Calculated properties

1. interstitial O near the interface of Al2O3 on As-terminated In0.5Ga0.5As(001), 0.4 Å into the In0.5Ga0.5As from interface 1, the upper As-terminated (001) face of In0.5Ga0.5As against Al2O3, bonded to 3 Al at charge 0, bonded to 3 Al at charge -2: DFT-r2SCAN (remark: one site in one model; shallow levels aren't counted; the defect moves or rebonds away from this site; its depth differs with its charge) stable charge state for E$_F$ from E$_V$ to E$_C$ in In$_{0.5}$Ga$_{0.5}$As -1 e